{"formula": "rhombohedral perovskite LaAlO₃", "case": "Mg–vacancy defect pair (Mg_{Al}–V_{O}), charge +1, atom: O with 1 Al at 1.83 Å, 1 Mg at 1.90 Å and 4 La at 2.51 to 2.86 Å, 1.9 Å from the defect", "xc": "r2SCAN ΔSCF", "remark": "such values missed their lab check", "core-level O 1s binding-energy shift (relative to the perfect crystal) [eV]": -0.09, "initial-state part of the O 1s shift (relative to the perfect crystal) [eV]": -0.10, "final-state (screening) part of the O 1s shift (relative to the perfect crystal) [eV]": 0.01}
{"formula": "aqueous reaction of HF with the Si model cluster SiH₃-SiH₃ that cleaves its Si–Si bond", "case": "1 further explicit water, etchant at 1 mol/L, direct path with no adduct", "xc": "ωB97M-V/C-PCM//B3LYP-D4", "remark": "this method missed its lab check", "Gibbs energy of the reactant complex relative to the separated reactants (25 °C) [kJ/mol]": 29.7, "Gibbs energy of the product complex relative to the separated reactants (25 °C) [kJ/mol]": -69.4}